Calculated properties

Task: estimate the r2SCAN result for Y₄HfN₅ (I4).
Answer: calculated density 7.22 g/cm3, energy above the convex hull of competing phases 12 meV per atom, cohesive energy E_c 6.65 eV atom⁻¹ and density of states at the Fermi energy 0.14 per eV per atom

Task: estimate the r2SCAN result for a (010) slab of CaEu₄C₃P₂ (Pnma).
Answer: E_ad (intact NH₃, r2SCAN) -1.14 eV

Task: estimate the r2SCAN result for CuAu-I-type MnPt.
Answer: shear modulus μ 95 GPa and Young's modulus E 242 GPa

Q: What does r2SCAN+rVV10 give for CsAgBr₂ (Cmcm)?
A: The calculated band gap is 2.52 eV.

Q: What does r2SCAN+rVV10 give for LiTl₅Ag₄S₁₀ (C2/m)?
A: The calculated density is 7.32 g/cm3, the energy above the convex hull of competing phases is 39 meV per atom, the cohesive energy E_c is 3.13 eV atom⁻¹ and the density of states at the Fermi energy is 0.34 per eV per atom.

Q: What does r2SCAN+U+rVV10 give for MgTiMo(PO₄)₃ (R3c)?
A: The formation energy from the elements is -2.65 eV atom⁻¹.

Q: What does RPBE give for a (101̄) slab of In₃BiTe (P2₁/m) (remark: relaxed again to a c axis 8% longer than its try's)?
A: The energy of oxygen adsorption with the revised Perdew–Burke–Ernzerhof (RPBE) functional is 0.86 eV, the RPBE adsorption energy of CO is -0.01 eV and the ΔE_O* − ΔE_CO* from RPBE is 0.87 eV.

Q: What does r2SCAN+rVV10 give for PtAs2 (Pbca)?
A: The net magnetic moment μ is 0.00 μB/atom.